Computed values

1. Ga(NH<sub>3</sub>)F<sub>3</sub> (Aem2, orthorhombic): r2SCAN+rVV10 m<sub>h</sub>* along b 6.1 m₀, hole effective mass along [100] 7.6 m₀, c-axis hole mass m<sub>h</sub>,c 9.4 m₀
2. K<sub>3</sub>Na<sub>3</sub>N<sub>2</sub>O<sub>8</sub> (Pbcn, orthorhombic): r2SCAN meta-GGA E<sub>hull</sub> 0.0 meV atom⁻¹, E<sub>coh</sub> per atom 3.55 eV atom⁻¹, ρ 2.80 g/cm3
3. C<sub>13</sub>H<sub>13</sub>ClN<sub>4</sub>O (P-1, triclinic): r2SCAN+rVV10 electron effective mass m<sub>n</sub>* (density of states) 5.2 m₀, effective density of states for electrons at room temperature 2.9e+20 cm⁻³, CB1–CB2 separation 0.03 eV, effective mass of holes 8.1 m₀, hole DOS mass m<sub>dh</sub> 8.8 m₀, VB effective density of states at room temperature 6.5e+20 cm⁻³
4. Fe<sub>21</sub>Al<sub>2</sub>B<sub>6</sub> (Fm-3m, cubic): r2SCAN meta-GGA net spin moment 1.72 μ_B/atom